When V5SiC2 (110) (Immm) is calculated with r2SCAN meta-GGA, the surface energy is 2.8 J/m2.